| Crystal | Symmetry | Case | Functional | Energy cost of the most favorable two-atom site exchange from a machine learning interatomic potential, in cells relaxed by that potential and not by DFT [eV] | Energy above the parent crystal of the most favorable other chemical ordering, from a machine-learning interatomic potential in cells optimized by it and not by DFT (smallest cells, or any if clearly below the parent) [meV atom⁻¹] |
|---|---|---|---|---|---|
| Mg₆Cd₂SeS₇ | #156 | pair: Cd Mg | a learned potential | 0.06 | 4 |
| Ir₄Si₃As | #6 | pair: As Si | a learned potential | -0.11 | -9 |
| Co₄Ni₄Pd | #139 | pair: Co Ni | a learned potential | 0.06 | 2 |
| Y₅Ni₄AuSnSb₄ | #82 | pair: Sb Sn | a learned potential | -0.07 | -10 |
| Sn₄O₇F | #44 | pair: F O | a learned potential | -0.85 | -23 |
| TaReSi₄ | #123 | pair: Re Ta | a learned potential | -0.26 | -17 |
| LiBaAgSiTe₄ | #82 | pair: Ag Li | a learned potential | -0.05 | -2 |
| RhIr₂Sn₃ | #38 | pair: Ir Rh | a learned potential | 0.00 | -1 |